DFT results

Within LDA on rescaled PBEsol geometries, the [11-2]-oriented open step edge on the (111) face of cubic Co (Fm-3m) (vicinal model: unreconstructed (132), single-height steps, terrace width = 4.9 Å) (remark: the same calculation in r2SCAN+rVV10 missed its lab check) is found to have a step energy per repeat unit along the edge of 1018 meV and a step energy per unit length of 242.6 meV/Å.

The step along [1-12] on the (110) surface of Rh (Fm-3m) (unreconstructed, one layer high, from the vicinal (13 11 -1) surface with terraces 13.1 Å wide) was studied in RPBE on rescaled PBEsol geometries (remark: the same calculation in r2SCAN+rVV10 missed its lab check; not converged with the slab's thickness or the k-mesh), where its step energy per repeat unit along the edge equals 232 meV and its step energy per unit length equals 49.1 meV/Å.